Simulation summary

orthorhombic arsenic anhydride by HSE06 => theoretical lowest direct bandgap 3.94 eV, theoretical E$_{g}$ (with SOC) 3.94 eV
Ba7 Hg1 O28 Sr6 (P-1, triclinic) by r2SCAN => B$_{0}$ 71 GPa
Al2 Ga1 In1 Sb4 (I-42m, tetragonal) by HSE06 => theoretical lowest direct bandgap 1.29 eV
Pd19 Tl5 (Pmmm, orthorhombic) by r2SCAN => magnetic moment per atom 0.00 μB per atom
Cd1 K2 P2 Zn1 (Pmmn, orthorhombic) by r2SCAN => magnetic moment per atom 0.00 μB per atom
Al17 Na15 Se32 (P1, triclinic) by r2SCAN => volume per atom 25.8 A^3/atom
Al3 As4 Ga1 Ge4 O24 (P-3, trigonal) by r2SCAN+rVV10, averaged at 300 K => avg. m$_{h}$* 1.95 m₀
PbGe5O12 (P-31m) by r2SCAN => magnetic moment per atom 0.00 μB per atom
Ta2 W7 (Im-3m, cubic), non-spin-polarized by r2SCAN => volume per atom 16.3 A^3/atom
As2 Ge1 K2 (Ibam, orthorhombic) by HSE06 => theoretical band gap E$_{g}$ 1.54 eV
Bi1 Li1 Sr4 Te3 (Pnma, orthorhombic) by r2SCAN+rVV10 => ΔE$_{f}$ -1.66 eV per atom
Al2 La2 O12 Si1 Sr1 Y2 (I4$_{1}$/acd, tetragonal) by HSE06 => volume per atom 13.5 A^3/atom